DFT results

clean (111) surface of palladium, N atom (bonded to 2 C and Hf; one of 2 alike) of intact adsorbed Hf(NMe2)4, surface coverage 0.95 nm⁻²; r²SCAN+rVV10; bond length N-C: 1.45 Å; bond length N-Hf: 2.04 Å; height above the adsorbate-free surface's top heavy atom: 3.6 Å
β-Si3N4 (P63/m), Ta on Si's site, charge +1; PBEsol (partly with r²SCAN force constants) + T-matrix (remark: not checked against measurements; the defect's scattering is probably a little low; a charged defect's resonance can depend on the cell's size; this method makes the pure crystal's conductivity far too high); lowest resonant phonon-scattering frequency (sharp or broad, from the scattering phase shifts): 3.1 THz
wurtzite aluminum nitride, complex of a vacant nitrogen site and aluminum-site boron, M_tot = 0 μ_B at q = +1, M_tot = 1 μ_B at q = 0; r²SCAN (remark: such values missed their lab check); emission width at 0 K (hole capture at charge 0): 0.67 eV
NiF2(110), reaction Ni* + TMEDA(g) → Ni(TMEDA)* (TMEDA = tetramethylethylenediamine) at a top Ni atom (originally bonded to 5 F), in-plane supercell area: 1.20 nm2; r²SCAN+rVV10 (remark: not checked against measurements); reaction energy of the ligand's uptake: -3.19 eV
amorphous indium zinc oxide with an atomic In:Zn ratio of 1:3, O atom (bonded to 1 In and 3 Zn; 3.94 Å from the defect) at an O vacancy (charge 0; the missing O was bonded to 2 In and 2 Zn; nearest metals In at 1.5 Å, In at 2.0 Å, Zn at 2.5 Å, Zn at 2.9 Å and Zn at 3.0 Å); r²SCAN (remark: such values missed their lab check; a learned potential made the glass; includes a lasting rearrangement of the glass); quadrupole coupling C_Q of ¹⁷O: 3.60 MHz; field-gradient asymmetry η: 0.57
Co_6 on TiN(111) capped by a full O layer in the would-be N positions, one third of it H-covered, lowest-energy 3D or upright configuration; r²SCAN+rVV10 (remark: an idealized termination); shortest Co-Co distance within the cluster: 2.24 Å; shortest distance to a surface O atom: 1.86 Å; net Bader charge on the cluster: 0.84 e; net Hirshfeld spin moment on the cluster: 12.9 μB; adhesion energy against the free cluster frozen in this shape (positive if bound): 4.08 eV
amorphous indium zinc oxide with an atomic In:Zn ratio of 2:1, In atom (with a share of the trapped electrons; neighbours O at 2.14, 2.15 and 2.22 Å; nearest metal Zn at 2.69 Å; 3.23 Å from the defect) at an O vacancy holding one H (charge -1; as H on metal; the missing O was bonded to 2 In and 2 Zn; nearest metals Zn at 2.1 Å, Zn at 2.2 Å, In at 2.5 Å, In at 2.5 Å and In at 3.2 Å); LAK on r²SCAN geometries (remark: such values missed their lab check, which had only other elements; a learned potential made the glass; the structure isn't a minimum in HSE06; it may ionize in a larger cell; metals trap two of the electrons, and in HSE06 such forms are almost never as stable as charge +1; includes a lasting rearrangement of the glass); quadrupole coupling C_Q of ¹¹⁵In: 229 MHz; field-gradient asymmetry η: 0.87
3C-silicon carbide, silicon-site copper, 3C polytype, charge +1, spin 1, about C3v symmetry, nucleus: C with 3 Si at 1.89 Å and 1 Cu at 2.03 Å, 2.03 Å from the atom with the most spin; PBEsol on HSE06 geometries; isotropic ¹³C hyperfine coupling a: 1.68 MHz; axial ¹³C hyperfine coupling b (A∥ = a + 2b): -0.06 MHz; net spin on the atom (in its Voronoi cell): 0.059 electrons
α-cristobalite SiO2(101) with 4.9 single silanols per nm², reaction O-SiMe2(OMe)* + H2O → O-SiMe2(OH)* + MeOH (co-reactant's ligand exchange; following O-H* + SiMe2(OMe)2 → O-SiMe2(OMe)* + MeOH; the grafted Si is bonded to one O of the surface), 1.63 nm² cell; r²SCAN+rVV10; highest occupied level of the slab (after the step, with any gaseous product gone, relative to vacuum): -7.58 eV; lowest unoccupied level of the slab (after the step, with any gaseous product gone, relative to vacuum): -1.34 eV; change in the cell's outward dipole (after the step, with any gaseous product gone, from the surface before the step): -0.17 e Å
amorphous Ga-Zn oxide (Ga:Zn = 2:1), O atom (bonded to 2 Ga and 1 Zn; 3.62 Å from the defect) at interstitial H (charge +1; as a hydroxyl; nearest metals Ga at 2.4 Å, Zn at 2.5 Å, Ga at 2.6 Å, Ga at 3.0 Å and Ga at 3.1 Å); LAK on r²SCAN geometries (remark: such values missed their lab check; a learned potential made the glass); quadrupole coupling C_Q of ¹⁷O: 3.76 MHz
near-interfacial V_O defect with one N atom added, a-SiO2 on a-InGaZnO4, distance from interface 1 into the amorphous InGaZnO4: 0.8 Å; HISS (remark: one site in one model; includes a wider rearrangement of the stack; not checked against measurements); binding energy (positive if bound) relative to a free N atom (charge +1 before and after): 4.15 eV
protonolysis reaction SiH2ClN(CH3)2(g) + HCl(g) → SiHCl2N(CH3)2(g) + H2(g); transition-state theory with Eckart tunneling on ωB97M-V//ωB97X-D3(BJ) (remark: this method missed its lab check on rates); log10 of the reaction probability per collision (100 °C, high-pressure limit): -22.1; log10 of the reaction probability per collision (200 °C, high-pressure limit): -18.2; log10 of the reaction probability per collision (300 °C, high-pressure limit): -15.7; log10 of the reaction probability per collision (400 °C, high-pressure limit): -13.9